Computed values

Ga2Se3 monolayer (α-In2Se3 prototype), under +1% biaxial strain, relaxed from a polar initial structure, fourfold-coordinated metal at the bottom and sixfold-coordinated metal on top by r²SCAN+rVV10 (remark: not checked against measurements) → shortest gallium–selenium distance for 4-coordinate gallium 2.32 angstrom, largest Ga–Se interatomic distance for Ga with 4 neighbours 2.47 angstrom, shortest gallium–selenium distance for 6-coordinate gallium 2.52 angstrom, largest Ga–Se interatomic distance for Ga with 6 neighbours 2.72 angstrom